Calculated properties

formula & symmetry & case & functional & remark & result \\
\hline
In3Ga2AsSb4 & R3m & -2.25% uniaxial strain along [0001] & SOGGA & without LO-TO splitting & highest zone-center phonon 244 cm⁻¹ \\
Hf$_{2}$TeSe & #7 & - & r2SCAN & - & density 10.87 g/cm³; mean distance to the nearest neighbour 2.768 Å; lattice constant a 5.210 Å; lattice constant b 5.203 Å; lattice constant c 6.863 Å; β of the conventional cell 112.3 ° \\